Computed values

Within PET-MAD-S 1.6 (machine-learned potential), cubic K2SnCl6 (space group Fm-3m) (+0.75% biaxial strain in the (001) plane) is found to have a lowest optical phonon at the zone centre (negative if imaginary) of -44.28 cm⁻¹.
Within PET-OMat-S (machine-learned potential), PbPtTh (space group P-62m) is found to have a lowest optical phonon at the zone centre (negative if imaginary) of 22.58 cm⁻¹.
TiSiTe2 (space group Pmm2) was studied in rev-vdW-DF2, where its lowest optical phonon at the zone centre (negative if imaginary) equals -46.63 cm⁻¹.
Within PET-OMat-S (machine-learned potential), MgGeN2 (space group R3m) (-0.75% biaxial strain in the (0001) plane) is found to have a lowest optical phonon at the zone centre (negative if imaginary) of 141.3 cm⁻¹.
Within PET-OMat-S (machine-learned potential), PdCo3Si4 (space group R3) is found to have a lowest optical phonon at the zone centre (negative if imaginary) of 128.9 cm⁻¹.
Within SCC-DFTB (tight binding), lonsdaleite Si (+1.5% biaxial strain in the (0001) plane) is found to have a lowest optical phonon at the zone centre (negative if imaginary) of 126.5 cm⁻¹.
RuBiLaScO6 (space group R3) was studied in CHGNet 0.3.0 (machine-learned potential), where its lowest optical phonon at the zone centre (negative if imaginary) equals 79.87 cm⁻¹.
Within PET-OMAD-S (machine-learned potential), SnSi3CGe3 (space group Pmm2) is found to have a lowest optical phonon at the zone centre (negative if imaginary) of 86.54 cm⁻¹.